Simulation summary

compound; symmetry; case; theory; remark; result
AlN; -; pair made of beryllium at the aluminum position and beryllium at the aluminum position, charge -1, spin 1/2, about Cs symmetry, nucleus: N with 1 Be at 1.71 Å and 3 Al at 1.88 Å, 3.22 Å from the atom with the most spin; PBEsol on HSE06 geometries; -; "¹⁴N isotropic hyperfine coupling constant 1.46 MHz; dipolar hyperfine coupling T of ¹⁴N (A∥ = A_iso + 2T) 1.39 MHz; ¹⁴N nuclear quadrupole coupling constant -0.32 MHz; net unpaired spin inside the atomic Voronoi polyhedron 0.025 electrons"
h-BN; -; nitrogen-on-boron antisite, at the measured lattice, charge -1, spin 1/2, about Cs symmetry, nucleus: N with 2 B at 1.38 Å, 2.19 Å from the atom with the most spin; r2SCAN on HSE06 geometries; "a lower, rearranged state exists; in a test radical the isotropic part was over 25% off the all-electron value"; "¹⁴N isotropic hyperfine coupling constant 52.8 MHz; dipolar hyperfine coupling T of ¹⁴N (A∥ = A_iso + 2T) 9.59 MHz"
GaN; -; pair made of a nitrogen self-interstitial and manganese at the gallium position, charge -1, spin 2, about Cs symmetry, nucleus: N with 1 N at 1.41 Å, 2 Ga at 1.85 to 2.02 Å and 1 Mn at 1.92 Å, part of the defect, 1.92 Å from the atom with the most spin, mean of 2 alike; DD-PBE0 on HSE06 geometries; -; "¹⁴N isotropic hyperfine coupling constant -0.62 MHz; dipolar hyperfine coupling T of ¹⁴N (A∥ = A_iso + 2T) -1.81 MHz; ¹⁴N nuclear quadrupole coupling constant 3.58 MHz; net unpaired spin inside the atomic Voronoi polyhedron -0.091 electrons"
Si2N2O; Cmc21; Bi on Si's site, charge -2, spin 1/2, about C1 symmetry, nucleus: N with 3 Si at 1.72 to 1.74 Å, 3.18 Å from the atom with the most spin; DD-PBE0 on HSE06 geometries; this charge is never the stable one; "¹⁴N isotropic hyperfine coupling constant 14.2 MHz; dipolar hyperfine coupling T of ¹⁴N (A∥ = A_iso + 2T) 2.10 MHz; ¹⁴N nuclear quadrupole coupling constant -2.35 MHz; net unpaired spin inside the atomic Voronoi polyhedron 0.068 electrons"